| formula | space group | system | method | remark | result |
|---|---|---|---|---|---|
| β-Si$_3$N$_4$(0001) with NH$_2$ and NH coverages of 6.0 and 6.0 nm⁻² | - | band of the scissor of NH2 bonded to Mo and Si (one mode per cell) at the reacting site after the step Mo(CO)6 → Mo(CO)5* + CO, A$_{cell}$ = 1.5 nm² | rev-vdW-DF2 | such values missed their lab check in r2SCAN+rVV10; the product may have lower forms | harmonic vibrational frequency 1546 cm⁻¹ |
| buckled-dimer p(2×2) phase of the clean (100) face of germanium | - | reaction PH3 → PH2* + H*, slab cell with a surface area of 1.28 nm² | rev-vdW-DF2//r2SCAN+rVV10 | not checked against measurements | reaction energy with the products still adsorbed, referenced to the separated reactants -1.03 eV |
| amorphous 2:1:3 indium-gallium-zinc oxide | - | O atom (bonded to 1 In and 3 Zn; 2.58 Å from the defect) at an O vacancy holding one H (charge -1; as H on metal; the missing O was bonded to 1 In, 1 Ga and 2 Zn; nearest metals In at 1.9 Å, Ga at 1.9 Å, Zn at 2.4 Å, Zn at 2.4 Å and Zn at 3.4 Å) | LAK on r2SCAN geometries | such values missed their lab check; a learned potential made the glass; it may ionize in a larger cell; metals trap two of the electrons, and in HSE06 such forms are almost never as stable as charge +1; the sign means little, as η is near 1 | oxygen-17 quadrupolar coupling C_Q -1.48 MHz |
| amorphous SiO$_2$ surface bearing 4.1 OH groups per nm² | - | reaction O-H* + SiH3(NiPr2) → O-SiH2(NiPr2)* + H2 (SiH3(NiPr2) = (diisopropylamino)silane), slab cell with a surface area of 1.45 nm² | optB88-vdW//r2SCAN+rVV10 | r2SCAN+rVV10 missed its lab check on barriers; one patch of a glass that a learned potential made; the adsorbed and transition states count from slightly different forms of the surface; the slab has a lower form | reaction barrier from the adsorbed state 1.53 eV |
| [HfCl(OH)(H$_2$O)$_6$]²⁺ in aqueous solution | - | dodecahedral, S = 0 | B3LYP-D4/C-PCM with no outer waters | - | bond distance between Hf and Cl 2.512 Å; d(Hf–OH) 1.985 Å; shortest hafnium–water bond length 2.267 Å; longest Hf–OH2 bond length 2.365 Å |
| a single Cu adatom on Cu(100) with Pd in a quarter of its top layer | - | - | r2SCAN+rVV10 | the added element's arrangement is assumed | nearest Cu neighbor distance at the minimum-energy binding site 2.35 Å; Δz from the clean surface's topmost atom, at the most stable binding site 1.52 Å; net atomic charge from Bader analysis at the most stable site 0.05 e; absolute Hirshfeld spin moment of the adatom at its most stable site 0.00 Bohr magnetons |
| the reaction CHOH* → CH* + OH* on Mo(111) | - | - | RPBE//rev-vdW-DF2 | not checked against measurements | ΔE$_{rxn}$ (species adsorbed separately) -1.63 eV |
| Al(CH$_3$)BrCl* dissociation into AlBrCl* and CH$_3$* on the Al/Sc-terminated Al$_3$Sc(111) surface | - | - | RPBE//rev-vdW-DF2 | - | activation energy from the adsorbed reactant 0.92 eV; transition-state level on the energy profile, with the gas-phase reactant as zero 0.01 eV |
| V_Ir at the fcc Ir(210) surface | - | unreconstructed surface, larger 180-site supercell | RPBE | not checked against measurements; this ideal face wouldn't be stable in equilibrium | formation energy with respect to the bulk -0.22 eV |
| Ru adatom on Ru(0001) at a B step with a triangular microfacet and Ge at every third edge site | - | - | r2SCAN+rVV10 | this method missed its lab check on metal adatoms; the adatom is metastable, as it's lower once it enters or rearranges the surface; the program warned about an electronic state; functionals disagree on its spin; the slab's magnetism may be an artefact; the added element's arrangement is assumed | adsorption energy at the step foot, relative to the free atom (negative = bound) -5.771 eV |
| CO on fluorinated monoclinic HfO$_2$($\bar{1}$11) with 18.3 F/nm² | - | associative (non-dissociative) adsorption at 0.76 nm⁻² | rev-vdW-DF2//r2SCAN+rVV10 | not checked against measurements; the surface is metastable, as it has a lower form | adsorption energy (negative if bound) -0.28 eV |
| Si(100)-(2×1), with one H on each dimer atom | - | band of the bend of SiH bonded to Ru and three Si (the lower in wavenumber of 2 such; one mode per cell) at the reacting site after the step Si-H* + RuCp2 → Si-Ru(C5H5)* + CpH, 1.2 nm² cell | rev-vdW-DF2 | the product may have lower forms | harmonic vibrational frequency 587 cm⁻¹ |
| transition state for C penetration into the W(110) surface | - | C coverage 1.8 atoms/nm², between the most stable surface site and the most stable subsurface site up to 2.15 Å deep | rev-vdW-DF2 | - | C z-coordinate relative to the top atoms of the clean slab (positive towards vacuum) -0.34 Å; nearest C–W separation 1.99 Å; Bader effective charge of C -1.33 e |
| gaseous As(NMe2)2 | - | name: bis(dimethylamido)arsenic | ωB97M-V//ωB97X-D3(BJ) | - | As 4p character of the orbital vacated on vertical ionization 69 %; N 2p character of the orbital vacated on vertical ionization 22 %; H 1s character of the orbital vacated on vertical ionization 5 %; root-mean-square orbital radius r$_{rms}$ of the electron removed by vertical ionization 1.9 Å |
| reaction Bi(NH$_2$)$_3$(g) + e⁻ → Bi(NH$_2$)$_2$⁺(g) + NH$_2$⁻(g) + e⁻ | - | - | r2SCAN-D4//ωB97X-D3(BJ) | not checked against measurements | thermochemical threshold at 0 K 8.39 eV |
| gas-phase ion-pair dissociation e⁻ + SbH$_2$F → SbHF⁺ + H⁻ + e⁻ | - | - | ωB97M-V//ωB97X-D3(BJ) | not checked against measurements | thermochemical threshold at 0 K 10.62 eV |
| MoOF$_4$ + cyclo-(OSiH$_2$OSiH$_2$) → MoO(OSiH$_2$OSiH$_2$F)F$_3$ transition state (gas phase) | - | singlet path; second reactant: a molecular model of a siloxane ring of two Si; surface modeled: silica | ωB97X-D3(BJ) | - | unsigned imaginary frequency ν$_i$ 165 cm⁻¹; net Hirshfeld charge on the first reactant moiety 0.08 e |
| clean (001)-oriented C54 TiSi$_2$ surface | - | intact adsorbed CHF3, adsorbed at a surface density of 0.64 × 10¹⁴ per cm² | r2SCAN on r2SCAN+rVV10 geometries | the thin slab distorts; the surface is metastable, as it has a lower form | work function after adsorption 3.69 eV |
| O vacancy near the o-Hf$_{0.5}$Zr$_{0.5}$O$_2$(100)/a-SiO$_2$ interface | - | site in the amorphous SiO$_2$ film, 4.6 Å off interface 2, CN = 2 (Si) | hybrid DFT (HSE06) | one site in one model; a metastable level; not converged with the cell's size; this method missed its lab check | trap level E$_t$(+2/+1) referenced to E$_V$ of orthorhombic Hf$_{0.5}$Zr$_{0.5}$O$_2$ 3.63 eV; transition level below conduction band of orthorhombic Hf0.5Zr0.5O2 (+2/+1) 1.94 eV; Fermi level above the amorphous SiO$_2$ VBM at which charge states +2 and +1 have equal formation energy 4.19 eV; trap level (+2/+1) below E$_C$ of a-SiO$_2$ 3.28 eV |
| pristine TiN(100) | - | reaction MoCp2H2 → MoH2(C5H5)* + C5H5* (MoCp2H2 = bis(cyclopentadienyl)dihydridomolybdenum) at a full inhibitor layer of bis(dimethylamino)dimethylsilane (bound by SiMe2(NMe2)2 → SiC4H12N* + C2H6N*; 1.1 per nm²), slab cell with a surface area of 1.78 nm² | r2SCAN+rVV10 | not checked against measurements; its electronic state is in doubt | reaction barrier from the adsorbed state 2.08 eV |
| InGaZnO4 | P2/m | Si on Ga's site next to interstitial F, Ga and Zn ordered in rows, charge +1, spin 1/2, about C1 symmetry, nucleus: O with 1 Ga at 1.87 Å and 2 Zn at 1.96 to 2.05 Å, 2.25 Å from the atom with the most spin | r2SCAN on HSE06 geometries | a lower, rearranged state exists; in a test radical the isotropic part was over 25% off the all-electron value | ¹⁷O A$_{iso}$ -88.2 MHz; electron–nuclear dipolar coupling constant T for ¹⁷O (A∥ = A$_{iso}$ + 2T) -54.1 MHz |
| gaseous [Mo(OMe)4]2 | - | - | r2SCAN-D4//PBE0-D3(BJ) | a ground state's spin is unsure | energy of the quintet relative to the singlet 2.8 kJ/mol |
| TiCl$_4$ adsorbed on a diamond (111) slab with each outermost C capped by one H | - | associative (non-dissociative) adsorption at 1.14 nm⁻² | r2SCAN+rVV10 | the gap nearly closes, so it's sensitive to the cell and method | d$_{min}$(Ti_ads···H_surf), nonbonded 3.42 Å; largest change in d(Ti–Cl) from the free to the adsorbed molecule 0.014 Å |
| monoclinic ZrO$_2$ | - | $\mathrm{V_{O}}$, O site surrounded by 4 Zr atoms averaging 2.21 Å away, m$_{tot}$(q = +1) = 1 μB, m$_{tot}$(q = 0) = 0 μB, q = +1 not in its ground-state configuration | HISS | the host also self-traps holes; such values missed their lab check | vertical emission energy for recombination of a valence band hole with the defect in charge state 0 3.36 eV; E$_{opt}$ (vertical), hole photoionization to the valence band from charge +1 5.28 eV |
| perovskite KNbO3 | - | (001) film at 0% biaxial strain, space group R3m, pseudocubic axes a ≤ b, single domain at 0 K and fixed strain | DFT (LDA) | the same calculation in r2SCAN+rVV10 missed its lab check; seems to include a switch that may be irreversible; the cell is polar, so this may be a frozen ferroelectric's response; r2SCAN+rVV10 missed a lab check of how strain shifts anatase's soft mode | field-induced polarization perpendicular to the film at 1 MV/cm, for the softer field polarity 41.89 μC/cm²; electrostatic energy density stored at 1 MV/cm in the dielectrically softer direction along the film normal 2.38 J/cm³ |
| V grown pseudomorphically on Ir(110) | - | - | rev-vdW-DF2 | the same calculation in r2SCAN+rVV10 missed its lab check on wetting | energy per atom to add ML 1, referenced to strain-free bulk metal (negative if wetting) -1.09 eV; layer-resolved formation energy per atom, ML 2, relative to unstrained bulk metal 0.34 eV; layer-resolved formation energy per atom, ML 3, relative to unstrained bulk metal -0.25 eV; Δγ for the first monolayer, bulk-metal reference -1.65 J/m²; ΔE$_{bury}$ per atom (first ML beneath one substrate layer) -0.24 eV |
| gaseous Nb(O)Me | - | name: methyloxoniobium | CCSD(T)//ωB97X-D3(BJ) | not checked against measurements; a ground state's spin is unsure | EA (adiabatic) 1.03 eV; vertical detachment energy (VDE) of the anion 1.15 eV |
| AlN | - | $\mathrm{O_{i}}$, charge state +1, 1 unpaired electron, free-carrier scattering neglected, defect concentration 1 × 10²⁰ cm⁻³ | r2SCAN + T-matrix and Boltzmann transport | this method missed its lab check on dopants that give free carriers; the defect's scattering is probably a little low; leaves out scattering by the defect's spin or reorientation | mode-averaged phonon-defect scattering rate at 2 THz with only the interatomic force constants (IFCs) perturbed 0.28 ns⁻¹; mode-averaged phonon-defect scattering rate at 3 THz with only the interatomic force constants (IFCs) perturbed 1.8 ns⁻¹; mode-averaged phonon-defect scattering rate at 4 THz with only the interatomic force constants (IFCs) perturbed 7.6 ns⁻¹; mode-averaged phonon-defect scattering rate at 6 THz with only the interatomic force constants (IFCs) perturbed 100 ns⁻¹; mode-averaged phonon-defect scattering rate at 8 THz with only the interatomic force constants (IFCs) perturbed 100 ns⁻¹; mode-averaged phonon-defect scattering rate at 12 THz with only the interatomic force constants (IFCs) perturbed 58 ns⁻¹ |
| gas-phase reaction RuCp2 + Si(NH2)4 → Ru(NH2)Cp + Si(NH2)3(cyclo[CHCHCHCHCH]) | - | second reactant: a molecular model of an amino group; surface modeled: silicon nitride | ωB97M-V//ωB97X-D3(BJ) | another of the model's groups binds in the highest saddle, which may lie too low | Eckart transmission coefficient for the highest-energy transition state at 100 °C 1; Eckart transmission coefficient for the highest-energy transition state at 200 °C 1; Eckart transmission coefficient for the highest-energy transition state at 300 °C 1; Eckart transmission coefficient for the highest-energy transition state at 400 °C 1 |
| a shorted capacitor of tetragonal (P4mm) BaTiO3 (001) between Cr(001) electrodes | - | 17 cation planes thick, ending in TiO2, bcc Cr strained to fit the film, abrupt single-domain model | LDA on r2SCAN+rVV10 geometries | the same calculation in HSE06 missed its lab check; sensitive to spin; carriers spilled into the film in r2SCAN+rVV10, so barriers and fields reflect a pinned band edge, not the interface | electron barrier height for polarization directed away from the interface 0.41 eV; n-type SBH (polarization into the interface) -0.16 eV; hole SBH at the interface on the tail side of the polarization vector 1.35 eV; Φ$_p$ (P pointing toward the interface) 1.92 eV |
| pristine RuAl(110) | - | N atom (bonded to 2 N, and to Ru of the surface) of intact adsorbed benzotriazole, adsorbed at a surface density of 1.00 × 10¹⁴ per cm² | PBEsol ΔSCF on r2SCAN+rVV10 geometries | its lab check passed, but had no case like this | E$_B$(N 1s) (E$_F$ = 0, calibrated to one experimental line) 399.77 eV |
| amorphous In-Zn mixed oxide with a molar In-to-Zn ratio of 5:1 | - | In atom (bonded to 4 O; 3.43 Å from the defect) at interstitial H (charge +1; as a hydroxyl; nearest metals In at 2.6 Å, In at 2.7 Å, In at 2.9 Å, In at 3.0 Å and In at 3.2 Å) | DFT (r2SCAN) | such values missed their lab check, which had only other elements; a learned potential made the glass | ¹¹⁵In quadrupole coupling C_Q (eQV_zz/h) -166 MHz; EFG asymmetry parameter η 0.54 |